Simulation summary

| Formula | Symmetry | System | Method | Remark | Result |
|---|---|---|---|---|---|
| NbTiN₂ | P3m1, No. 156 | carbon on the nitrogen site (C_N) (next to 1 Nb and 3 Ti), 12.5% C doping | DFT (PBE) | - | average DOS within approximately ±0.4 eV of the Fermi level 0.641 states/eV per atom |
| AlB₂P₂As | Cm, No. 8 | at a (101̄0) biaxial strain of +3%, indices referred to the ordered structure's axes | DFT (PBEsol) | - | average DOS within approximately ±0.4 eV of the Fermi level 0.268 states/eV per atom |
| In₂AlN₂P | P3m1, No. 156 | selenium on the phosphorus site (Se_P) (next to 3 Al and 1 In), 1 out of 6 | DFT-LDA | - | average DOS within approximately ±0.4 eV of the Fermi level 0.091 states/eV per atom |
| Hf₄TiC₅ | R3̄m, No. 166 | - | DFT (r2SCAN) | - | average DOS within approximately ±0.4 eV of the Fermi level 0.133 states/eV per atom |
| V₂S₂SeTe | P3m1, No. 156 | - | DFT (r2SCAN) | - | average DOS within approximately ±0.4 eV of the Fermi level 0.340 states/eV per atom; DOS spin polarization near EF -32.84 %; largest atomic spin magnetic moment 0.999 μ_B |
| Cu₂HfP₂ | P3̄m1, No. 164 | neutral copper interstitial (Cuᵢ), supercell size: 30 atoms | DFT (r2SCAN) | - | average DOS within approximately ±0.4 eV of the Fermi level 0.164 states/eV per atom |
| Ti₂IrPdSi₄ | Pm, No. 6 | neutral silicon interstitial (Siᵢ), supercell size: 32 atoms | LAK | - | average DOS within approximately ±0.4 eV of the Fermi level 0.473 states/eV per atom |
| In₂AsN | P4/mmm, No. 123 | - | TPSS | doubtful | average DOS within approximately ±0.4 eV of the Fermi level 0.361 states/eV per atom |
| Pt₆Ge₂Si | P6̄, No. 174 | - | DFT (r2SCAN) | - | average DOS within approximately ±0.4 eV of the Fermi level 0.198 states/eV per atom |
| GaAlNAs | P3m1 | - | DFT-LDA | - | average DOS within approximately ±0.4 eV of the Fermi level 0.150 states/eV per atom |
| WSiC₂ | P6₃mc, No. 186 | neutral silicon-site vacancy (V_Si), supercell size: 32 atoms | DFT (PBEsol) | - | average DOS within approximately ±0.4 eV of the Fermi level 0.365 states/eV per atom |
| β-diniobium nitride | - | neutral nitrogen-site vacancy (V_N) (site 1 of 2), supercell size: 27 atoms | DFT-LDA | - | average DOS within approximately ±0.4 eV of the Fermi level 0.521 states/eV per atom |
| BaFe₂Al₉ | P6/mmm, No. 191 | neutral barium interstitial (Baᵢ), supercell size: 24 atoms | SCAN | - | average DOS within approximately ±0.4 eV of the Fermi level 0.378 states/eV per atom |
| TaWMo₂Se₈ | P6̄m2, No. 187 | neutral interstitial hydrogen atom (Hᵢ), supercell size: 36 atoms | DFT-LDA | - | average DOS within approximately ±0.4 eV of the Fermi level 0.297 states/eV per atom |
| LuFeAlO₄ | Cm, No. 8 | - | AM05 | doubtful | average DOS within approximately ±0.4 eV of the Fermi level 0.388 states/eV per atom; DOS spin polarization near EF -99.77 % |
| HfSnS₂Se₂ | - | 2D form | WC | - | average DOS within approximately ±0.4 eV of the Fermi level 0.280 states/eV per atom |